r2SCAN run on orthorhombic EuLuCuS3 (Cmcm) finished: dNN(Cu–S) = 2.31 Å, dNN(Lu–S) = 2.68 Å, dNN(Eu–S) = 2.93 Å
r2SCAN+rVV10 run on trigonal Cs2LiIrCl6 (P-3m1) finished: energy above the convex hull = 0.0 meV atom⁻¹, cohesive energy of the solid = 3.62 eV/atom, crystallographic density Dx = 4.31 g/cm3, formation energy E_f calculated with spin–orbit coupling (SOC) = -1.760 eV/atom